DFT results

Crystal & System & Functional & Remark & Surface stress along the 6.76 Å cell edge (tensile positive) [N/m] & in-plane surface stress normal to the 6.76 Å lattice vector (positive = tensile) [N/m] & Magnitude of the surface shear stress along the 6.76 Å cell edge [N/m] \\
\hline
substrate-free ZrO2 film 3 cation layers thick, cut parallel to the (-111) plane of the monoclinic P21/c crystal & uncovered surfaces & r2SCAN+rVV10 & not checked against measurements & 3.63 & 2.14 & 0.14 \\